Fe₂Sb₃ [#167], (0001) plane strained biaxially by +0.75% by rVV10 -> density of states within about 0.2 eV of the Fermi level 0.838 states/eV per atom, spin polarisation near the Fermi level -17.78 %, largest spin moment on one atom 0.769 μB
Sc₃Pd₂GaSn₃ [#174] by vdW-DF-C09 -> density of states within about 0.2 eV of the Fermi level 0.573 states/eV per atom
Li3SbS4 [I4/mmm], at 1.5 GPa by r2SCAN+D4 (remark: doubtful: the average over energy may be far from the value at the Fermi level itself, and can even change the other way) -> density of states within about 0.2 eV of the Fermi level 0.463 states/eV per atom
SiCAs₂ [#31] by rev-vdW-DF2 -> density of states within about 0.2 eV of the Fermi level 0.091 states/eV per atom
2H-TaS₂ [#194], uniaxial [1-100] strain of +2.4%, laterally clamped by r2SCAN+D3(BJ) -> density of states within about 0.2 eV of the Fermi level 0.788 states/eV per atom, energy relative to the unstrained cell 7.329 meV/atom, uniaxial stress, positive in tension 4.821 GPa
WRu [#129] by r²SCAN -> density of states within about 0.2 eV of the Fermi level 1.075 states/eV per atom, mean Fermi velocity 4.150 10⁵ m/s
γ-MoC [#187], -1% strain applied along the [1-100] axis by HSE06 -> density of states within about 0.2 eV of the Fermi level 0.154 states/eV per atom, mean Fermi velocity 6.292 10⁵ m/s
CoPd3 [Cmmm] by LDA -> density of states within about 0.2 eV of the Fermi level 1.407 states/eV per atom, mean Fermi velocity 2.559 10⁵ m/s, spin polarisation near the Fermi level -64.17 %, largest spin moment on one atom 2.087 μB [lab value: CoPd3 (phase not stated): ordered moment 2 μB (for Co, neutron diffraction)]
Mn₃Cr₅ [#229] by MN15-L -> density of states within about 0.2 eV of the Fermi level 1.231 states/eV per atom
Ti₃Ga₄ [#71] by PBEsol -> density of states within about 0.2 eV of the Fermi level 0.515 states/eV per atom
Rb₂CuPo₂ [#72], (001) plane strained biaxially by +1% by HSE06 -> density of states within about 0.2 eV of the Fermi level 0.613 states/eV per atom
BaAg₂GeSSe₃ [#8], -2.25% strain applied along the [100] axis by PBEsol -> density of states within about 0.2 eV of the Fermi level 0.013 states/eV per atom, energy relative to the unstrained cell 1.116 meV/atom, uniaxial stress, positive in tension -0.610 GPa
Pt₂Cu₂Zn [#166] by PBEsol -> density of states within about 0.2 eV of the Fermi level 0.456 states/eV per atom, shear modulus (Hill average) 70.49 GPa, Young's modulus (Hill average) 189.2 GPa, elastic constant C11 347.5 GPa, elastic constant C12 148.7 GPa, elastic constant C13 126.0 GPa
LiZr₃O₆ [#8] by AM05 -> density of states within about 0.2 eV of the Fermi level 0.409 states/eV per atom
ordered Y₂Si₂.₅Ge₀.₅ [#12], -1% strain applied along the [001] axis by PBEsol -> density of states within about 0.2 eV of the Fermi level 0.261 states/eV per atom, energy relative to the unstrained cell 0.904 meV/atom, uniaxial stress, positive in tension -1.468 GPa
CaRhAs [#131] by TPSS -> density of states within about 0.2 eV of the Fermi level 0.686 states/eV per atom
La4BiAs2Te [P2/m] by HSE06 -> density of states within about 0.2 eV of the Fermi level 0.276 states/eV per atom, shear modulus (Hill average) 37.41 GPa, Young's modulus (Hill average) 93.65 GPa, Poisson's ratio (Hill average) 0.252, longitudinal speed of sound in a polycrystal 4.091 km/s, transverse speed of sound in a polycrystal 2.356 km/s
Ta₄Ag [#87] by PBEsol -> density of states within about 0.2 eV of the Fermi level 0.843 states/eV per atom, shear modulus (Hill average) 59.52 GPa, Young's modulus (Hill average) 161.6 GPa, elastic constant C11 260.9 GPa, elastic constant C12 127.8 GPa, elastic constant C13 169.3 GPa
Ga₄N₂PAs [#8] by r²SCAN -> density of states within about 0.2 eV of the Fermi level 0.088 states/eV per atom
HfZrAl [#194] by HSE06 -> density of states within about 0.2 eV of the Fermi level 0.735 states/eV per atom, shear modulus (Hill average) 63.35 GPa, Young's modulus (Hill average) 160.1 GPa, elastic constant C11 199.6 GPa, elastic constant C12 101.7 GPa, elastic constant C13 53.83 GPa
Cu₄CdAl [#12], at the lattice parameters of Cu₄ZnAl by r²SCAN (remark: doubtful: it relaxed to a cell whose proportions differ from the given one's by over 8%) -> density of states within about 0.2 eV of the Fermi level 0.242 states/eV per atom
CoAl3 [P63/mmc], +1.5% uniaxial strain along [0001] by HSE12s -> density of states within about 0.2 eV of the Fermi level 0.146 states/eV per atom, energy relative to the unstrained cell 2.795 meV/atom, uniaxial stress, positive in tension 4.356 GPa
Ti₄InN₂S [#187], (11-20) plane strained biaxially by -2.4% by r2SCAN+SOC -> density of states within about 0.2 eV of the Fermi level 0.503 states/eV per atom
MoCo₃Pt₂Ni₂ [#115], at a pressure of 4 GPa by HISS -> density of states within about 0.2 eV of the Fermi level 0.369 states/eV per atom, spin polarisation near the Fermi level -0.14 %, largest spin moment on one atom 2.254 μB